Calculated properties

Q: What does HSE06 on r2SCAN+rVV10 geometries give for a 5-layer stack of MoS2 in AbA BcB CaC BcB CaC stacking (sites lettered from the bottom, anions in capitals) (remark: not checked against measurements)?
A: The absolute Γ-point VBM position (referenced to the vacuum above) is -5.780 eV, the contribution of layer 1 from the bottom to the valence band maximum is 4 %, the contribution of layer 2 from the bottom to the valence band maximum is 22 %, the contribution of layer 3 from the bottom to the valence band maximum is 41 %, the contribution of layer 4 from the bottom to the valence band maximum is 27 % and the contribution of layer 5 from the bottom to the valence band maximum is 6 %.